{"formula": "Ag2 Cd1 Cl6 Pb1", "sg": "R3", "xc": "DD-r²SCANH", "computed smallest direct gap [eV]": 5.387}
{"formula": "Au1 Ni2 Ta1", "sg": "I4/mmm", "xc": "HSE", "formation energy [eV per atom]": -0.13}